| formula | space group | case | functional | remark | result |
|---|---|---|---|---|---|
| GeTe | R3m, No. 160 | polar rhombohedral structure, in biaxial tension in (0001), equal strains in the plane, free along its normal | r²SCAN | - | through-thickness strain at 0.8% equibiaxial strain -0.9 %; through-thickness strain at 2% equibiaxial strain -2.1 % |
| Q³ α-cristobalite SiO₂(101) surface (4.9 SiOH nm⁻²) | - | band of the bend of SiH bonded to two N and O (the higher in wavenumber of 2 such; one mode per cell) at the reacting site after the step Hf-O-H* + SiH(NMe2)3 → Hf-O-SiH(NMe2)2* + HNMe2 (earlier: HfCl4 binds at O-H and loses Cl as HCl, then H2O replaces the grafted group's Cl with OH, releasing HCl (three times)), 1.6 nm² cell | rev-vdW-DF2 | not checked against measurements; the product may have lower forms | IR intensity per cell with the field normal to the surface 20 km/mol |
| rutile TiO2 | P42/mnm | vacancy of Ti, net spin 1 μB at charge -1 and 0 μB at charge -2, in a metastable form at charge -2 | HSE06 | one charge is never the lowest (negative U); depends on the cell's size | generalised configuration coordinate offset ΔQ between the -1 and -2 charge states 3.43 amu^½ Å; largest shift in atomic position between the relaxed -1 and -2 charge states 0.22 Å |
| Ni(iPr-amd)2* → Ni(CH₃CH(CH₂)NC(CH₃)NCH(CH₃)CH₃)(iPr-amd)* + H* on Al/Ni-terminated NiAl(110) at a C₂H₅ precoverage of 3.0 nm⁻² | - | 1.64 nm² cell, iPr-amd: N,N'-diisopropylacetamidinate | harmonic transition-state theory on rev-vdW-DF2 | this method missed its lab check on clean surfaces' barriers; the surface itself rearranges; any barrier to entering the layer is left out; may be too fast, as any rise to the separated fragments isn't counted | log10 of the probability of reaction per impinging gas molecule at 300 °C, provided the layer does not block it -10.8 |
| amorphous In-Ga-Zn-O (In:Ga:Zn = 2:1:2) | - | In atom (bonded to 4 O and 1 H; to 4 O without the defect; 1.94 Å from the defect) at an O vacancy holding one H (charge +1; as H on metal; the missing O was bonded to 2 In and 1 Ga; nearest metals In at 2.0 Å, Ga at 2.0 Å, In at 2.1 Å, Ga at 3.2 Å and Zn at 3.6 Å) | HSE06 on r2SCAN geometries | such values missed their lab check, which had only other elements; a learned potential made the glass; includes a lasting rearrangement of the glass | ¹¹⁵In C_Q 288 MHz |
| Zn vacancy with added H near the interface of amorphous Al2O3 on ZnO(11-20) | - | 2.3 Å into the ZnO from interface 1 | HSE06 | one site in one model; this method missed its lab check | isotropic 17O hyperfine splitting constant of the atom bearing the most spin density, in the +2 charge state -49.6 MHz |
| pristine Ni(111) | - | ordered monolayer of the alkyne C8H6 (R-C≡CH → RCC* + ½ H2, R = phenyl) | r2SCAN+rVV10 on rev-vdW-DF2 geometries | not checked against measurements; a small difference, which magnifies errors | differential reaction energy per molecule from 3.21 to 3.85 molecules/nm² (negative = favorable) -2.3 eV; differential reaction energy per molecule from 3.85 to 4.81 molecules/nm² (negative = favorable) -2.2 eV |
| O-deficient orthorhombic Pca2_1 HfO₂ with uncompensated vacancies on 3.12% of the O sites | - | (111) film at +2% biaxial strain, Hf32O62 cell, uniform polarization reversal with the polar and spacer layers swapping roles | PBEsol | not checked against measurements | energy difference between the reversed and initial states at fixed dopant positions 15.5 meV per formula unit; half the switched polarization along c 49.9 μC cm⁻² |
| zincblende BN | - | carbon at the boron position neighboring silicon at the boron position, charge +1, spin 1/2, about Cs symmetry, nucleus: B with 4 N at 1.54 to 1.57 Å, 2.32 Å from the atom with the most spin | DD-PBE0 on HSE06 geometries | this charge is never the stable one | isotropic hyperfine parameter a for ¹¹B 17.9 MHz; axial part b of the boron-11 hyperfine tensor (where A∥ = a + 2b) 1.40 MHz; ¹¹B nuclear quadrupole coupling eQV_zz/h 0.32 MHz; spin density integrated over the atom's Voronoi cell 0.019 electrons |
| InAs | - | interstitial magnesium, charge +2 | PBEsol | the host's gap nearly or wholly closes in this functional | harmonic magnesium–arsenic stretch constant for the 4 closest arsenic atoms 2.6 eV/Å²; harmonic magnesium–indium stretch constant for the 6 closest indium atoms 1.4 eV/Å² |
| H-terminated Si(110) (one H per surface Si) after addition of 3.2 HF per nm² | - | recoil ejection of SiF3 from the surface, kick along the outward normal to the group SiF3 as a whole, which has 1 Si-Si bond to the surface and whose Si lies 0.97 Å below the highest atom, 1.25 nm² cell at 0 K, one trajectory after a recoil of 5.712 eV | r2SCAN molecular dynamics | - | ΔE_pot at 14.8 fs 0.64 eV; ΔE_pot at 31.3 fs 1.50 eV; ΔE_pot at 49.3 fs 2.33 eV; ΔE_pot at 70.3 fs 3.14 eV; ΔE_pot at 97.3 fs 4.09 eV; ΔE_pot at 133.3 fs 4.42 eV |
| GaAs | - | tungsten at the gallium position, charge 0, spin 1/2, about D2d symmetry, nucleus: As with 4 Ga at 2.45 to 2.46 Å, 4.71 Å from the atom with the most spin, mean of 8 alike | HSE06 | the ground state is unsure; the isotropic part lacks core polarization; in a test radical the isotropic part was over 25% off the all-electron value | ⁷⁵As isotropic hfcc 0.80 MHz; ⁷⁵As anisotropic HFCC (A∥ − A_iso)/2 1.00 MHz |